First-principles data

Crystal, Symmetry, Case, Theory, Remark, Lowest ω_opt(Γ) (< 0 if imaginary) [1/cm]
YCuMnGe₂, "I-4m2, #119", -, hybrid DFT (HSE06), doubtful, 91.77
HfTiNb₈, "Cmmm, #65", "+4.5% biaxial strain in the (010) plane, other dimensions held", DFT-PBEsol, -, 17.93